Computed values

formula, symmetry, functional, remark, highest zone-center phonon frequency [cm-1]
Sn₂AgAu, P2₁/m, GGA-PBEsol, without LO-TO splitting, 139